Q: What does ωB97M-V/C-PCM//B3LYP-D4 give for the aqueous cleavage of the Si-N bond of Si(NHSiH3)2F-NHSiH3 (a cluster model of silicon nitride) by water (helped by NH4⁺) (3 further explicit waters, etchant at 1 mol/L, associative path) (remark: this method missed its lab check)?
A: The free-energy difference at 25 °C (fifth intermediate, an adduct, minus separated reactants) is 28.3 kJ mol⁻¹, the TS4 Gibbs energy ΔG referenced to the separate reactants at 25 °C (Si–N bond rupture) is 33.1 kJ mol⁻¹ and the G(product complex) − G(separated reactants) at 25 °C is -9.9 kJ mol⁻¹.

Task: estimate the LC-ωPBE-D3(BJ)/SMD//B3LYP-D4 result for the H3PO4-assisted Si(NH2)3-NHSiF3 + H2O reaction (aqueous Si–N cleavage, silicon nitride cluster model) (3 additional explicit water molecules, 1 M etchant, associative mechanism) (remark: this method missed its lab check).
Answer: free-energy difference at 25 °C (fifth intermediate, an adduct, minus separated reactants) -14.6 kJ mol⁻¹, TS6 Gibbs energy vs. free reactants (Si-N bond rupture, 25 °C) 1.5 kJ mol⁻¹ and G(product complex) − G(separated reactants) at 25 °C -93.3 kJ mol⁻¹